tetragonal MnCuZn6 [#123], -1% biaxial strain in the (001) plane by r2SCAN (remark: doubtful) → strain-induced change in total energy 0.443 meV atom⁻¹
Ti4IrCu3 [P4mm] by r²SCAN-L → enthalpy of formation -0.27 eV/atom
tetragonal Na2MoOF5 [#107] by PET-OMat-S (machine-learned potential) (remark: without LO-TO splitting) → highest-frequency Γ mode without LO–TO splitting 866 1/cm
monoclinic Cd2Hg2Se2STe [#6] by PET-MAD-S 1.6 (machine-learned potential) → enthalpy of formation -0.48 eV/atom